Computed values

PBEsol+D3(BJ) predicts that ordered In0.75Al0.25N (space group Pm) (+3% biaxial strain parallel to (001), zero out-of-plane strain) (remark: doubtful: the gap is so narrow that the bands may be inverted) has a directionally averaged hole effective mass (harmonic mean) of 0.127 mₑ.
PBE0@PBE predicts that GaAl5N3P3 (space group Cm) (-0.5% (001) biaxial strain) has a calculated band gap of 1.69 eV.
rev-vdW-DF2 gives BaCdAsF (space group P4/nmm) (+3% uniaxial strain along [001]) a calculated minimum direct energy gap of 0.971 eV.
GGA-PBE gives SnSi2O6 (space group C2) a cell volume per atom of 14.4 Å^3/atom.
r²SCAN gives Hg3S2Se (space group P3m1) a mass density of 7.547 g cm⁻³, a nearest-neighbor distance averaged over all atoms of 2.587 Å, a lattice parameter a of 4.256 Å, a c lattice constant of 20.90 Å and an average of the 4 shortest interatomic distances from the Hg site of 2.609 Å.
GGA-PBE predicts that Sn2SiGe3 (space group P3m1) has a formation enthalpy of 0.09 eV atom⁻¹.
GGA-PBEsol predicts that MnCo3PbGa3 (space group R3) (-1% (0001) biaxial strain) (remark: doubtful) has a near-Fermi-level density of states (DOS, window half-width ≈ 0.2 eV) of 0.380 states/eV per atom and a DOS spin polarization near EF of -17.39 %.
PBE+D3(BJ) gives ordered AlP0.5Sb0.5 (space group R3m) (external pressure of 2 GPa) an electron effective mass of 0.34 mₑ.